{"formula": "zinc-blende GaAs", "sg": "F-43m", "case": "Si on Ga's site next to interstitial H, charge +1, spin 1/2, about C3v symmetry, nucleus: As with 4 Ga at 2.43 to 2.46 Å, 3.66 Å from the atom with the most spin, mean of 3 alike", "xc": "r²SCAN on HSE06 geometries", "remark": "this charge is never the stable one; the isotropic part lacks core polarization; in a test radical the isotropic part was over 25% off the all-electron value", "isotropic ⁷⁵As hyperfine coupling a [MHz]": 45.9, "axial ⁷⁵As hyperfine coupling b (A∥ = a + 2b) [MHz]": 6.45}
{"formula": "wurtzite GaN", "sg": "P63mc", "case": "As on N's site next to Mn on Ga's site, charge 0, spin 2, about C3v symmetry, nucleus: As with 3 Ga at 2.30 Å and 1 Mn at 2.31 Å, part of the defect, 2.31 Å from the atom with the most spin", "xc": "DD-PBE0 on HSE06 geometries", "remark": "the isotropic part lacks core polarization", "isotropic ⁷⁵As hyperfine coupling a [MHz]": -49.7, "axial ⁷⁵As hyperfine coupling b (A∥ = a + 2b) [MHz]": -18.4}